Computed values

Crystal  Symmetry  Functional  Result
La2Sc4InGa5  I4/mmm  PET-OMat-S (machine-learned potential)  isotropic shear modulus μ (Hill approximation) 23.42 GPa; polycrystalline Young's modulus (Hill) 62.75 GPa; max. Γ phonon freq. (computed cell) 235.0 cm-1; excess enthalpy over a mechanical mixture of P4/mmm LaSc₂In₃ and P4/mmm LaSc₂Ga₃ 10.85 meV/atom; Voigt-Reuss-Hill Poisson ratio ν_VRH 0.340; longitudinal sound velocity vl (polycrystalline) 4.082 km/s
PbIn4P4Se  R3m  PET-OMat-S (machine-learned potential)  volume 28.8 A^3/atom